First-principles data

compound	system	functional	remark	result
low-cristobalite SiO2(101) carrying 4.9 surface-bound NH2 species per nm²	reaction NH2* + BuSH → SBu* + NH3 (BuSH = butanethiol), simulation cell cross-section 1.63 nm²	r2SCAN+rVV10	this method missed its lab check on barriers; a higher saddle may lie on the way; the slab has a lower form; the surface is metastable, as it has a lower form	activation barrier from the adsorbed state 1.01 eV; transition-state energy relative to the separated reactants 0.35 eV
clean Si(001)-2×1	reaction SiH2Cl2(g) → SiHCl2* + H* (dissociative adsorption) at the two atoms of one dimer (bare Si and bare Si), 2.36 nm² cell	HSE06-D3(BJ)//r2SCAN+rVV10	r2SCAN+rVV10 missed its lab check on barriers	activation energy from the adsorbed state 0.15 eV; transition-state energy relative to the separated reactants -0.39 eV; ΔE‡_rev 2.12 eV; max(E_j − E_i) over all states i and later states j of the reaction path 0.15 eV